Computed values

* LiF (space group Fm-3m, No. 225): the RPA on formation and cohesion (on PBE's orbitals) RPA formation energy -3.13 eV atom⁻¹, RPA cohesive energy 4.19 eV atom⁻¹ [lab value: formation enthalpy = -146.3 kcal/mol (rock-salt), cohesive energy = 4.4 eV per atom (298 K, enthalpy of atomization at 25 C)]
* CsBrO3 (space group R3m, No. 160): the RPA on formation and cohesion (on PBEsol's orbitals) RPA formation energy -0.72 eV atom⁻¹, RPA cohesive energy 2.50 eV atom⁻¹ [lab value: formation enthalpy = -374.5 kJ/mol, or -0.7763 eV/atom (single crystal, 298 K)]